Simulation summary

tetragonal LiBaAlBi<sub>2</sub> (I-4m2, no. 119) was studied in r²SCAN+D3(BJ) (remark: doubtful: it includes the strain energy of another functional's geometry), where its energy of formation equals -0.66 eV per atom.

orthorhombic InGa<sub>2</sub>P<sub>2</sub>Sb (Imm2, no. 44) (-0.75% uniaxial strain along [010]) was studied in PET-OMAD-S (machine-learned potential), where its volume equals 24.3 Å³ per atom.